Q: What does HSE06 give for substitutional fluorine on the oxygen site in monoclinic hafnium dioxide [P21/c] (threefold-coordinated O site, +1 charge state)?
A: The dNN(F–O) is 2.47 Å, the bond-stretching force constant k between F and its nearest O neighbor is 4.0 eV/Å², the 2nd shortest F-O interatomic distance around F is 2.52 Å and the k_stretch(F–O) for the 2nd closest O atom to F is 3.7 eV/Å².

Task: estimate the HSE06 result for F on O's site in monoclinic ZrO2 [P21/c] (threefold O site, charge +1).
Answer: dNN(F–O) 2.49 Å, bond-stretching force constant k between F and its nearest O neighbor 3.7 eV/Å², 2nd shortest F-O interatomic distance around F 2.56 Å and k_stretch(F–O) for the 2nd closest O atom to F 3.4 eV/Å²